Relaxed structures from a DFT study of these cases, among others:
- the reaction HCl(g) → HCl(surface, split or whole) on initially bare monoclinic HfO2(-111), after adsorbing 0.8 HCl per nm²
- the reaction HCl(g) → HCl(surface, split or whole) on initially bare monoclinic HfO2(-111), after adsorbing 1.5 HCl per nm²
- the removal of one surface atom as H2O(g) on initially bare monoclinic HfO2(-111), after adsorbing 1.5 HCl per nm²
- the reaction HCl(g) → HCl(surface, split or whole) on initially bare monoclinic HfO2(-111), after adsorbing 3.1 HCl per nm²
- the removal of one surface atom as H2O(g) on initially bare monoclinic HfO2(-111), after adsorbing 3.1 HCl per nm²
- the reaction HCl(g) → HCl(surface, split or whole) on initially bare monoclinic HfO2(-111), after adsorbing 5.3 HCl per nm²
- the removal of one surface atom as HfCl4(g) on initially bare monoclinic HfO2(-111), after adsorbing 5.3 HCl per nm²
- the removal of one surface atom as H2O(g) on initially bare monoclinic HfO2(-111), after adsorbing 5.3 HCl per nm²

They can include metastable forms and reference structures, such as a clean host or a free molecule. Learned potentials proposed many of the starting structures, and made any amorphous part.

The surface at one coverage (Cl14H14Hf36O72), relaxed in r2SCAN+rVV10 with the first 36 atoms held:
136
Lattice="11.8704 0 0 -4.9449 11.0328 0 0 0 28" pbc="T T F"
O 7.925 3.174 2
O 2.319 6.852 2
O -3.286 10.529 2
O 10.59 0.415 2.448
O 4.985 4.093 2.448
O -0.62 7.771 2.448
O 4.385 0.5 2.553
O -1.22 4.177 2.553
O 5.045 7.855 2.553
O 8.164 0.628 2.949
Hf 9.442 2.306 2.904
O 2.559 4.306 2.949
Hf 3.837 5.984 2.904
O -3.046 7.983 2.949
Hf -1.768 9.662 2.904
O 1.771 1.988 3.136
O 8.036 5.665 3.136
O 2.431 9.343 3.136
Hf 3.791 2.556 3.16
Hf -1.815 6.234 3.16
Hf 4.451 9.911 3.16
Hf 6.25 0.095 3.445
Hf 0.579 0.316 3.425
Hf 0.645 3.773 3.445
Hf 6.844 3.994 3.425
Hf 6.91 7.45 3.445
Hf 1.239 7.671 3.425
O 5.826 2.099 3.943
O 0.221 5.776 3.943
O 6.486 9.454 3.943
O -0.571 2.208 4.154
O 5.695 5.886 4.154
O 0.089 9.564 4.154
O 8.513 3.061 4.492
O 2.908 6.738 4.492
O -2.697 10.416 4.492
O 3.721 2.892 5.132
O -1.86 6.589 5.129
O 4.389 10.256 5.128
O 6.628 0.166 5.499
O 1.036 3.853 5.5
O 7.302 7.524 5.503
O 0.234 0.269 5.718
O 6.492 3.939 5.745
O 0.888 7.632 5.734
Hf 5.487 2.029 6.068
Hf -0.133 5.705 6.067
Hf 6.138 9.386 6.051
O 4.213 0.427 6.244
Hf -0.287 2.249 6.226
O -1.389 4.093 6.204
Hf 5.997 5.916 6.25
O 4.887 7.771 6.22
Hf 0.371 9.621 6.293
Hf 8.534 3.483 6.506
Hf 2.925 7.19 6.45
Hf -2.679 10.873 6.483
O 9.661 1.668 6.564
O 4.051 5.367 6.559
O -1.559 9.052 6.579
Hf 8.385 0.104 6.772
Hf 2.79 3.777 6.761
Hf -2.808 7.453 6.752
O 8.079 5.499 7.005
O 2.42 9.198 7.018
O 1.72 1.845 7.059
O 7.216 1.88 7.278
O 1.643 5.614 7.273
O -3.96 9.299 7.259
O 4.472 2.898 7.639
O 5.134 10.211 7.625
O -1.107 6.559 7.651
O -0.276 2.67 8.291
O 6.105 6.311 8.291
O 0.427 10.026 8.385
O 8.733 3.565 8.605
O 3.267 7.345 8.576
O 2.579 0 8.674
H -1.126 2.867 8.722
O -3.205 7.322 8.839
O 2.385 3.672 8.877
O 3.119 11 8.91
Hf 7.817 5.311 9.131
Hf 2.086 9.076 9.124
Hf 1.368 1.744 9.19
Hf 2.025 5.691 9.398
O 0.893 7.478 9.44
Hf -3.606 9.328 9.394
O 0.199 0.108 9.451
Hf 7.577 2.016 9.513
O 6.448 3.843 9.521
O 6.289 8.734 9.601
O 5.573 1.432 9.689
Hf 4.512 3.303 9.687
Hf -1.135 6.978 9.701
Hf 5.03 7.122 9.713
Hf 5.183 10.548 9.68
O 0.077 5.182 9.819
O 4.032 5.328 9.878
O -1.602 8.967 9.915
O 9.66 1.513 9.975
Hf -0.661 10.873 9.976
O 3.146 1.718 10.385
H -0.113 4.394 10.357
O 3.837 8.84 10.44
O -2.489 5.552 10.458
H 10.114 1.964 10.707
Cl 0.466 2.573 11.335
H 9.558 5.083 11.311
Cl 1.32 9.937 11.323
H 3.046 1.771 11.358
Cl 6.617 6.271 11.376
H 3.793 9.023 11.399
O -3.747 9.235 11.532
O 2.149 5.601 11.564
Cl 7.613 2.186 11.915
H 2.914 5.116 11.953
H 7.286 9.525 11.967
H -2.979 9.562 12.063
Cl 4.46 3.58 12.247
Cl -0.632 7.263 12.198
Cl 5.474 10.529 12.173
H 1.453 5.636 12.258
Cl -1.434 10.853 12.388
Cl 9.942 4.269 13.166
H 6.356 4.262 13.393
Cl 3.782 7.681 13.569
H 7.938 4.04 13.67
H 2.705 7.037 13.924
O 7.087 4.425 14.038
H 7.315 5.422 14.133
Cl 8.319 7.059 14.268
Cl 1.098 5.427 14.412
Hf -1.211 6.269 14.61
Cl -0.563 8.359 15.418
Cl -1.683 5.12 16.562
